First-principles data

Fe₂Co₃Sn (P-3m1, No. 164) was studied in TM, where its N(E) within ~0.2 eV of EF equals 0.671 states/eV per atom, its DOS spin polarization near EF equals -49.15 % and its largest on-site spin moment equals 2.926 μB. 2H-VTe₂ was studied in DFT-LDA, where its N(E) within ~0.2 eV of EF equals 0.673 states/eV per atom, its DOS spin polarization near EF equals -18.84 % and its largest on-site spin moment equals 0.729 μB. Within DFT-LDA, AgGa₄AlTe₈ (P-42m, No. 111) is found to have a shear modulus (VRH average) of 18.70 GPa, a Hill-averaged Young's modulus of 48.20 GPa, an elastic modulus C11 of 58.09 GPa, an elastic modulus C12 of 35.94 GPa and an elastic modulus C13 of 26.79 GPa. SrAlF₆ (Fm-3m, No. 225) (+1.2% (001) biaxial strain) was studied in PBEsol+D3(BJ), where its calculated band-gap energy equals 0.00 eV. Within vdW-DF-C09, BaPtZnAl₂ (I4mm, No. 107) is found to have a formation energy from the elements of -0.59 eV/atom. Within r2SCAN+rVV10, Sn₃As₂P (C2/m, No. 12) is found to have an effective mass of electrons of 0.09 m0. Within rev-vdW-DF2, WMoIrRh (Pmmm) (remark: doubtful: it includes the strain energy of another functional's geometry) is found to have a formation energy from the elements of -0.24 eV/atom. Within r2SCAN meta-GGA, Cs6OTe2 (P-3m1) is found to have a calculated band-gap energy of 2.13 eV. MgCdSi2P4 (I-4) was studied in r2SCAN+D3(BJ)-ATM, where its hole effective mass (harmonic mean over directions) equals 0.371 m0, its largest normal-mode wavenumber at the simulation cell's Brillouin-zone center equals 486.7 1/cm and its ΔH_mix relative to CdSiP₂ (I-42d) and MgSiP₂ (I-42d) equals -2.024 meV per atom. Within DFT (PBEsol), LiScCuAl (F-43m, No. 216) is found to have a VRH Poisson's ratio of 0.188, a polycrystalline longitudinal sound velocity of 6.641 km s⁻¹, a polycrystalline shear wave velocity of 4.118 km s⁻¹ and a Debye temperature from elastic constants of 551.0 K. Within DFT (PBEsol), ZnInGaSe₂STe (P1, No. 1) (remark: doubtful) is found to have a static dielectric constant κ of 11.5. Within DFT-LDA, Bi4Se3STe2 (Pm) is found to have a hole effective mass (harmonic mean over directions) of 0.593 m0.